With HSE06 ΔSCF on r2SCAN geometries, we obtain for a Ga atom (neighbours O at 1.81, 1.84, 1.86 and 1.88 Å; nearest metal Zn at 2.95 Å) in a-InGaZnO₄ (cooling rate 3 K/ps) (melt-quench model no. 6, without defects) (remark: not checked against measurements; a learned potential made the glass) a Ga 2p XPS binding energy shift vs. the mean over Ga atoms in the defect-free film of 0.07 eV.
Calculations on a Ga atom (bonded to 3 N at 1.97 to 2.00 Å and 1 Ga at 2.66 Å; 1.8 Å from the defect's centre; 3.6 Å into the GaN from the interface at the Ga face (0001) of GaN) at an N vacancy (charge -1; 3.9 Å into the GaN from the interface at the Ga face (0001) of GaN) in a stack of SiO₂/GaN stack with interfaces on the polar GaN faces with PBEsol ΔSCF on HSE06 geometries (remark: atoms' shifts narrowly missed their lab check; one small model of the interface) yield a Ga 2p core-level shift (CLS) referenced to the same atom in the defect-free cell of -0.69 eV, an initial-state part of the defect-induced Ga 2p BE shift (same atom, with vs. without the defect) of -0.22 eV and a contribution of final-state screening to the gallium 2p XPS shift compared with the same atom without the defect of -0.47 eV.
Calculations on a Ga atom (bonded to 1 O at 1.89 Å, 1 Cl at 2.26 Å and 2 As at 2.45 to 2.53 Å; bonded to the added Cl; 0.6 Å into the In0.5Ga0.5As from the interface) at a Ga dangling bond (backed by two As and one O) with added Cl (charge 0; 0.1 Å into the In0.5Ga0.5As from the interface) in a stack of Al₂O₃ on the cation-terminated In₀.₅Ga₀.₅As(001) surface with HSE06 ΔSCF (remark: atoms' shifts narrowly missed their lab check; one small model of the interface; the alloy is an ordered stand-in) yield a Ga 2p core-level shift (CLS) referenced to the same atom in the defect-free cell of 0.55 eV.
With LAK ΔSCF on r2SCAN geometries, we obtain for a Ga atom (neighbours O at 1.84, 1.90 and 1.94 Å; H at 1.53 Å; nearest metal Ga at 3.02 Å; 1.53 Å from the defect) at an O vacancy holding one H (charge -1; as H on metal; the missing O was bonded to 3 Ga; nearest metals Ga at 1.6 Å, In at 2.2 Å, Ga at 2.3 Å, Ga at 2.9 Å and Ga at 3.4 Å) in amorphous In-Ga mixed oxide with a molar In-to-Ga ratio of 1:2 (remark: not checked against measurements; a learned potential made the glass; metals trap two of the electrons, and in HSE06 such forms are almost never as stable as charge +1; without the cell's charged background, about 0.2 eV higher per unit of positive charge) a Ga 2p XPS binding energy shift vs. the mean over Ga atoms in the defect-free film of -0.35 eV.
Calculations on a Ga atom (with a share of the trapped electrons; neighbours O at 1.90, 1.95 and 1.96 Å; nearest metal Ga at 2.57 Å; 1.74 Å from the defect) at an O vacancy holding one H (charge -1; as H on metal; the missing O was bonded to 3 Ga; nearest metals Ga at 1.6 Å, Ga at 1.7 Å, Ga at 2.2 Å, Ga at 3.2 Å and Ga at 3.3 Å) in amorphous Ga-Zn mixed oxide with a molar Ga-to-Zn ratio of 5:1 with LAK ΔSCF on r2SCAN geometries (remark: not checked against measurements; a learned potential made the glass; metals trap two of the electrons; without the cell's charged background, about 0.2 eV higher per unit of positive charge) yield a Ga 2p XPS binding energy shift vs. the mean over Ga atoms in the defect-free film of -0.42 eV.
With LAK ΔSCF on r2SCAN geometries, we obtain for a Ga atom (with a share of the trapped electrons; neighbours O at 1.84, 1.90 and 1.94 Å; nearest metal Ga at 2.42 Å; 1.64 Å from the defect) at an O vacancy (charge 0; the missing O was bonded to 3 Ga; nearest metals Ga at 1.5 Å, Ga at 1.6 Å, Ga at 2.3 Å, In at 3.5 Å and Ga at 3.7 Å) in amorphous In-Ga mixed oxide with a molar In-to-Ga ratio of 1:5 (remark: not checked against measurements; a learned potential made the glass) a Ga 2p XPS binding energy shift vs. the mean over Ga atoms in the defect-free film of -0.34 eV.
Calculations on a Ga atom (bonded to 1 O at 1.85 Å and 2 N at 1.90 to 1.91 Å; 2.3 Å from the defect's centre; 0.6 Å into the GaN from the interface at the Ga face (0001) of GaN) at an N vacancy with added F (charge +2; 1.3 Å into the GaN from the interface at the Ga face (0001) of GaN) in a stack of Al2O3 on GaN(0001) with PBEsol ΔSCF on HSE06 geometries (remark: atoms' shifts narrowly missed their lab check; one small model of the interface; the glass has partly ordered) yield a Ga 2p core-level shift (CLS) referenced to the same atom in the defect-free cell of 1.43 eV, an initial-state part of the defect-induced Ga 2p BE shift (same atom, with vs. without the defect) of 1.38 eV and a contribution of final-state screening to the gallium 2p XPS shift compared with the same atom without the defect of 0.05 eV.
Calculations on a Ga atom (neighbours O at 1.88, 1.91, 1.98 and 2.06 Å; H at 1.70 Å; nearest metal Ga at 3.25 Å; 1.7 Å from the defect) at interstitial H (charge -1; as H on metal; nearest metals Ga at 1.7 Å, In at 2.2 Å, Ga at 2.8 Å, Zn at 2.9 Å and In at 3.0 Å) in amorphous InGaZnO_x (In/Ga/Zn molar ratio 2/3/1) with r2SCAN ΔSCF (remark: not checked against measurements; a learned potential made the glass; usually not the lowest form at this charge; includes a lasting rearrangement of the glass; without the cell's charged background, about 0.2 eV higher per unit of positive charge) yield a Ga 2p XPS binding energy shift vs. the mean over Ga atoms in the defect-free film of -0.16 eV.
With HSE06 ΔSCF, we obtain for a Ga atom (bonded to 3 O at 1.88 to 2.10 Å and 1 Zn at 2.46 Å; 1.4 Å from the defect's centre; 2.7 Å into the amorphous InGaZnO4 from the interface) at an O vacancy (charge 0; 3.9 Å into the amorphous InGaZnO4 from the interface) in a stack of amorphous InGaZnO₄ capped with amorphous Al₂O₃ (remark: atoms' shifts narrowly missed their lab check; one small model of the interface; includes a wider rearrangement of the stack) a Ga 2p binding energy shift relative to the average inside the defect-free amorphous InGaZnO₄ of -1.20 eV.
Calculations on a Ga atom (bonded to 5 O at 1.88 to 2.05 Å; 2.4 Å from the defect's centre; 2.6 Å into the amorphous InGaZnO4 from the interface) at an O vacancy (charge +2; 0.9 Å into the amorphous InGaZnO4 from the interface) in a stack of amorphous InGaZnO₄ capped with amorphous HfO₂ with PBEsol ΔSCF on HSE06 geometries (remark: atoms' shifts narrowly missed their lab check; one small model of the interface; includes a wider rearrangement of the stack) yield a Ga 2p core-level shift (CLS) referenced to the same atom in the defect-free cell of 0.51 eV, an initial-state part of the defect-induced Ga 2p BE shift (same atom, with vs. without the defect) of 0.56 eV and a contribution of final-state screening to the gallium 2p XPS shift compared with the same atom without the defect of -0.05 eV.
With LAK ΔSCF on r2SCAN geometries, we obtain for a Ga atom (with a share of the trapped electrons; neighbours O at 1.88, 1.89 and 1.97 Å; nearest metal Zn at 2.38 Å; 4.63 Å from the defect) at an O vacancy holding one H (charge -1; as H on metal; the missing O was bonded to 1 Ga and 3 Zn; nearest metals Ga at 1.7 Å, Zn at 1.8 Å, Zn at 2.3 Å, Zn at 2.6 Å and Zn at 3.1 Å) in amorphous Ga-Zn mixed oxide with a molar Ga-to-Zn ratio of 1:5 (remark: not checked against measurements; a learned potential made the glass; it may ionize in a larger cell; metals trap two of the electrons, and in HSE06 such forms are almost never as stable as charge +1; without the cell's charged background, about 0.2 eV higher per unit of positive charge) a Ga 2p XPS binding energy shift vs. the mean over Ga atoms in the defect-free film of -0.89 eV.
With HSE06 ΔSCF on r2SCAN geometries, we obtain for a Ga atom (with a share of the trapped electrons; neighbours O at 1.88, 1.91 and 1.94 Å; nearest metal Ga at 2.38 Å; 1.73 Å from the defect) at an O vacancy holding one H (charge -1; as H on metal; the missing O was bonded to 2 In and 2 Ga; nearest metals Ga at 1.6 Å, Ga at 1.7 Å, In at 2.5 Å, In at 2.9 Å and In at 3.5 Å) in amorphous InGaZnO_x (In/Ga/Zn molar ratio 3/2/1) (remark: not checked against measurements; a learned potential made the glass; metals trap two of the electrons, and in HSE06 such forms are almost never as stable as charge +1; includes a lasting rearrangement of the glass; without the cell's charged background, about 0.2 eV higher per unit of positive charge) a Ga 2p XPS binding energy shift vs. the mean over Ga atoms in the defect-free film of -0.37 eV.